DFT results

Formula; Symmetry; Case; Functional; Result
Pd6InSb; I4/mmm; -; r2SCAN+SOC; density of electronic states g(E) within roughly 0.4 eV on either side of the Fermi level 0.467 states/eV per atom
(110)-oriented L-Mg2NF surface; -; 5.9 Å thick film; HSE; E_vac − E_CBM 2.6 eV
HfZrAsP; P-3m1; (11-20) surface, 9.2 Å film; r²SCAN; "average nearest-neighbor distance 2.541 Å; slab thickness between the outermost nuclei 7.809 Å; minimum nearest-neighbour distance 2.446 Å"
Sc2InSi2; P4/mbm; -; SevenNet-l3i5 (machine-learned potential); ΔEf -0.6 eV per atom